First-principles data

Calculations on crystalline MoTiN2 on amorphous ZrO2 with 2 O/nm² between them with r2SCAN with HSE06 band edges (remark: a learned potential made the glass; doubtful) yield a p-type Schottky barrier height of 3.778 eV.

Calculations on amorphous Al0.6Ti0.4O1.7 on 4H-SiC with r2SCAN with hybrid band edges (remark: a learned potential made the glass) yield a hole injection barrier of 2.567 eV.

With r2SCAN with HSE06 band edges, we obtain for a largely disordered Ru3Lu gate on HfO2 (remark: a learned potential made the glass; doubtful) a p-type Schottky barrier height of 3.939 eV.

Calculations on the Ti0.6Zn0.4O1.37N0.15/GaN insulator-semiconductor interface with r2SCAN with hybrid band edges (remark: a learned potential made the glass) yield a hole injection barrier of 0.353 eV.

Calculations on the Sc0.6Y0.4O1.5/4H-SiC insulator-semiconductor interface with r2SCAN with hybrid band edges (remark: a learned potential made the glass) yield a hole injection barrier of 2.306 eV.

With r2SCAN with HSE06 band edges, we obtain for a crystalline Ta3YN4 gate on Al2O3 (remark: a learned potential made the glass; doubtful) a p-type Schottky barrier height of 4.756 eV.

With r2SCAN with HSE06 band edges, we obtain for RuY on amorphous Al2O3 (remark: a learned potential made the glass; doubtful) a p-type Schottky barrier height of 5.071 eV.

With r2SCAN with HSE06 band edges, we obtain for a largely disordered BaHf gate on HfSiO4 (remark: a learned potential made the glass; doubtful) a p-type Schottky barrier height of 5.245 eV.